Simulation summary

Calculations on the reaction Nb-O + H2O → Nb-OH + H-O of one molecule with one Nb-O bond in Nb2O5 in the amorphous state (at one 1.86 Å bond picked for a low transition state and for a low product, with the attacked Nb bonded to 5 O, and the leaving O to 2 Nb at an angle of 110° to the bond, in the product) with r2SCAN+rVV10 (remark: a learned potential made the glass; other bonds change too; the attacked bond doesn't fully break) yield an attacked-Nb Bader charge of 2.86 e, a Bader effective charge of the departing O atom of -1.25 e, a QTAIM charge of the molecule's O atom of -1.21 e and a transferred-H Bader charge of 0.64 e.